{"formula": "Ag2 In1 Sr12 Tl1", "sg": "Cmmm", "xc": "GGA-PBEsol", "atomic volume [Å³/atom]": 41.1}
{"formula": "Na2Li2HfS2O2", "sg": "C2/m", "xc": "MACE-MPA-0 (machine-learned potential)", "lowest ω_opt(Γ) (< 0 if imaginary) [1/cm]": -134.8}